Crystal & Case & Method & Remark & Result \\
\hline
amorphous indium gallium zinc oxide with an atomic ratio of In:Ga:Zn = 1:1:4 & O atom (neighbours Ga at 1.79 Å (which has 4 O), Zn at 1.93 Å (4 O), Zn at 1.94 Å (4 O); 3.59 Å from the defect) at an O vacancy (charge +2; the missing O was bonded to 1 In, 1 Ga and 2 Zn; nearest metals Ga at 2.0 Å, Zn at 2.1 Å, Zn at 2.6 Å, In at 2.7 Å and Zn at 3.2 Å) & HSE06 on r2SCAN geometries & such values missed their lab check; a learned potential made the glass; includes a lasting rearrangement of the glass & nuclear quadrupole coupling constant C_Q of ¹⁷O 5.09 MHz; η (EFG) 0.60 \\
amorphous indium gallium zinc oxide with an atomic ratio of In:Ga:Zn = 3:1:1 & O atom (bonded to 3 In; 2.95 Å from the defect) at interstitial H (charge -1; as H on metal; nearest metals In at 1.7 Å, In at 2.1 Å, In at 3.1 Å, In at 3.5 Å and Ga at 4.0 Å) & HSE06 on r2SCAN geometries & such values missed their lab check; a learned potential made the glass; usually not the lowest form at this charge; includes a lasting rearrangement of the glass; the sign means little, as η is near 1 & nuclear quadrupole coupling constant C_Q of ¹⁷O -4.75 MHz \\
amorphous InGaZnO4 (a-InGaZnO4) & O atom (bonded to 2 Ga and 1 Zn; 2.88 Å from the defect) at an O vacancy (charge 0; the missing O was bonded to 2 Ga and 1 Zn; nearest metals Ga at 2.3 Å, Zn at 2.7 Å, Ga at 3.1 Å, Ga at 3.2 Å and Zn at 3.5 Å) & r2SCAN & such values missed their lab check; a learned potential made the glass; includes a lasting rearrangement of the glass & nuclear quadrupole coupling constant C_Q of ¹⁷O 5.45 MHz; η (EFG) 0.55 \\
amorphous In-Ga oxide (In:Ga = 2:1) & O atom (bonded to 3 In and 1 Ga; 3.05 Å from the defect) at an O vacancy (charge +2; the missing O was bonded to 3 In and 1 Ga; nearest metals Ga at 2.1 Å, In at 2.2 Å, In at 2.6 Å, In at 2.6 Å and Ga at 3.3 Å) & HSE06 on r2SCAN geometries & such values missed their lab check; a learned potential made the glass & nuclear quadrupole coupling constant C_Q of ¹⁷O 4.18 MHz \\
amorphous indium gallium zinc oxide with an atomic ratio of In:Ga:Zn = 4:2:3 & O atom (bonded to 2 In and 2 Zn at 1.92 to 2.20 Å), quenched structure 1, no defects & HSE06 on r2SCAN geometries & such values missed their lab check; a learned potential made the glass & nuclear quadrupole coupling constant C_Q of ¹⁷O 2.95 MHz \\
amorphous indium gallium zinc oxide with an atomic ratio of In:Ga:Zn = 2:3:1 & O atom (bonded to 1 In and 2 Ga; 2.69 Å from the defect) at interstitial H (charge -1; as a hydroxyl; nearest metals Ga at 2.5 Å, In at 2.5 Å, Ga at 2.6 Å, Ga at 3.0 Å and Ga at 3.0 Å) & LAK on r2SCAN geometries & such values missed their lab check; a learned potential made the glass; it may ionize in a larger cell; metals trap two of the electrons, and in HSE06 such forms are almost never as stable as charge +1 & nuclear quadrupole coupling constant C_Q of ¹⁷O 5.04 MHz \\
amorphous Ga-Zn oxide (Ga:Zn = 1:1) & O atom (bonded to 1 Ga and 3 Zn; 3.48 Å from the defect) at interstitial H (charge +1; as a hydroxyl; nearest metals Ga at 2.4 Å, Ga at 2.6 Å, Zn at 2.6 Å, Zn at 2.6 Å and Zn at 2.6 Å) & r2SCAN & such values missed their lab check; a learned potential made the glass; includes a lasting rearrangement of the glass & nuclear quadrupole coupling constant C_Q of ¹⁷O -2.51 MHz; η (EFG) 0.76 \\
amorphous In-Ga-O with In:Ga = 3:1 & O atom (bonded to 4 In; 2.63 Å from the defect) at an O vacancy (charge +2; the missing O was bonded to 2 In and 2 Ga; nearest metals In at 2.2 Å, Ga at 2.4 Å, In at 2.5 Å, Ga at 2.6 Å and Ga at 3.4 Å) & HSE06 on r2SCAN geometries & such values missed their lab check; a learned potential made the glass; includes a lasting rearrangement of the glass & nuclear quadrupole coupling constant C_Q of ¹⁷O -1.52 MHz \\